Q: What does DFT-LDA give for a bilayer of WSSe (S-W-Se from the bottom) on WSSe (Se-W-S from the bottom) sliding from AbA BcB to AbA CaC stacking (under a vertical pressure of 4 GPa, sites lettered from the bottom, anions in capitals) (remark: the same calculation in r2SCAN+rVV10 missed its lab check)?
A: The width of a shear domain wall (Frenkel-Kontorova model) is 2.46 nm.

Task: estimate the rev-vdW-DF2 result for bilayer MoSSe along the AbA BcB → AbA CaC sliding path (bottom layer Se-Mo-S, top layer S-Mo-Se, read upward) (at -4% biaxial strain, sites lettered from the bottom, anions in capitals) (remark: the same calculation in r2SCAN+rVV10 missed its lab check; sensitive to the choice of valence shells).
Answer: width of a shear domain wall (Frenkel-Kontorova model) 4.31 nm